DFT results

t-ZrO2:Ag (P42/nmc) with 6.25% Ag on the cation sublattice and 4.69% charge-compensating V_O on the O sublattice (stress-free, Zr30Ag2O61 SQS supercell, one configuration) was studied in r²SCAN+rVV10, where its mean Born effective charge on Ag atoms equals 1.30 e, its mean Born effective charge on Zr atoms equals 5.40 e and its mean Born effective charge on O atoms equals -2.70 e.